Calculated properties

asymmetric 52.2° grain boundary (5 -11 3)/(-5 -9 7) (Σ31) in fcc Ir | DFT (r2SCAN) | excess volume per area 0.33 Å | shortest Ir-Ir distance 2.52 Å